Mo2W2Nb3 (Fmm2), +0.75% biaxial strain in the (001) plane
functional: DFT (PBEsol)
electronic density of states near the Fermi level (within about 0.2 eV): 0.650 states/eV per atom
E(ε) − E(0): 1.567 meV/atom
⟨σ∥⟩ (tension positive): 2.486 GPa

CoMnY2O6 (P-6m2), -2% biaxial strain in the (11-20) plane
functional: DFT (PBEsol)
remark: not the ground state; doubtful: the cells may differ in a second way, such as a distortion that only some of them made, so their differences needn't come from the stated change
electronic density of states near the Fermi level (within about 0.2 eV): 0.306 states/eV per atom
spin polarization near the Fermi level: -62.34 %
largest local magnetic moment (spin contribution): 3.024 Bohr magnetons
E(ε) − E(0): 3.061 meV/atom
⟨σ∥⟩ (tension positive): -4.672 GPa